First-principles data

Calculations on GeBr3 [No. 148] with r²SCAN+D3(BJ) (remark: doubtful) yield an orientationally averaged effective hole mass (harmonic average) of 1.784 m₀.

Calculations on Cs4CdZnSi2 [No. 12] with DFT (PBEsol) yield an orientationally averaged effective hole mass (harmonic average) of 0.418 m₀.

Calculations on yttrium tantalate (YTaO4) [No. 36] with DFT (PBEsol) yield an orientationally averaged effective hole mass (harmonic average) of 2.094 m₀.

With rev-vdW-DF2, we obtain for α-GeSe [Pnma] (-1.5% uniaxial strain along [010]) an orientationally averaged effective hole mass (harmonic average) of 0.357 m₀, a strain-induced change in total energy of 0.846 meV atom⁻¹ and a uniaxial stress (+ tensile, − compressive) of -0.744 GPa.